Computed values

bare RuAl (110) substrate, surface Ru atom (bonded to 6 Al and 4 Ru, and to N of the adsorbate; level with the adsorbate-free surface's top heavy atom; one of 2 alike) beside reacted NF3 (split into N (on Al and Ru) and 3 × F (on Al and Ru)), coverage 1.00 per nm²
functional: r²SCAN ΔSCF on r²SCAN+rVV10 geometries
remark: its lab check passed, but had no case like this; other products may be lower
Ru 3d5/2 binding energy shift relative to the substrate peak: 0.66 eV
Ru 3d5/2 initial-state shift vs. the substrate line: 0.68 eV
Ru 3d5/2 core-level shift from the substrate line (final-state part only): -0.02 eV